Simulation summary

| compound | space group | case | functional | remark | result |
|---|---|---|---|---|---|
| theta-aluminum(III) oxide | - | vacancy on the O sublattice, on the O site with 3 Al neighbours at a mean 1.79 Å, net spin 1 μB at charge +1 and 0 μB at charge 0, in a metastable form at charge +1 | HISS | one charge is never the lowest (negative U); such values missed their lab check | vertical emission energy for radiative capture of an electron by the defect in charge state +1 2.68 eV; vertical optical ionization energy, electron to the conduction band, initial charge state 0 5.98 eV; vertical PL energy, valence band hole captured by the defect at q = 0 1.85 eV; E<sub>abs</sub> for hole photoemission to the valence band from q = +1 (vertical) 5.15 eV |
| HfZrO4 | Pc | N on O's site, on the O site with 2 Hf + 2 Zr neighbours at a mean 2.19 Å, net spin 0 μB at charge +5 and 1 μB at charge +4, in a metastable form at charge +5 | r2SCAN | it has rearranged away from the named sites; one charge is never the lowest (negative U); an unsure charge correction; one charge would lose its carrier to a band; a lower structure may be missing; such energies were too low in their lab check | vertical emission energy for radiative capture of an electron by the defect in charge state +5 3.67 eV |
| baddeleyite-type hafnium(IV) oxide | - | vacancy-H pair (V<sub>Hf</sub>–H<sub>i</sub>), net spin 0 μB at charge +1 and 1 μB at charge 0, in a metastable form at charge +1 | DD-r2SCAN | may be a broken-symmetry spin state; such values missed their lab check | vertical emission energy for radiative capture of an electron by the defect in charge state +1 4.66 eV |